Task: estimate the r²SCAN on r²SCAN+rVV10 geometries result for a surface Ti atom (bonded to 12 Ti, and to Hf of the adsorbate; 0.6 Å below the adsorbate-free surface's top heavy atom) beside reacted HfCl4 (split into Cl2Hf (on Ti) and 2 × Cl (on Ti)) on bare Ti(0001) (coverage 0.84 per nm²) (remark: other products may be lower).
Answer: Bader charge of Ti (ground state) -0.20 e and Bader charge of Ti (with the core hole, counting its charge) -0.96 e

Q: What does r²SCAN on r²SCAN+rVV10 geometries give for a surface Ti atom (bonded to 5 O, and to F of the adsorbate; 0.8 Å below the adsorbate-free surface's top heavy atom; one of 2 alike) beside intact adsorbed hexafluorobutadiene on bare anatase-phase TiO2 (101) substrate (at a coverage of 0.86/nm²) (remark: at best metastable, as a reacted form is lower; less sure, as electrons probably drifted into a level that the hole pulls down)?
A: The Bader charge of Ti (with the core hole, counting its charge) is 2.08 e.